Computed values

Formula & Case & Method & Remark & Widest angle at iridium between Ir–F and Ir–N bonds [°] \\
\hline
gaseous IrF3(NH2)⁺ & triplet, cation of: amidotrifluoroiridium & ωB97X-D3(BJ) & a ground state's spin is unsure & 180 \\